We ran WC on InAl$_3$Ga$_2$PAs$_5$ (space group Cm, #8) and found that its enthalpy of mixing ΔH$_{mix}$ from the Cm end members InAl$_5$PAs$_5$ and InGa$_5$PAs$_5$ is 2.649 meV/atom.